According to r2SCAN on HSE06 geometries, Ti in an interstitial position (Tiᵢ) in monoclinic hafnium oxide (charge -1, spin 1/2, about C1 symmetry) has a spin population summed over all Hf atoms of 0.31 electrons, a spin population summed over all O atoms of 0.21 electrons and a spin population summed over all Ti atoms of 0.48 electrons.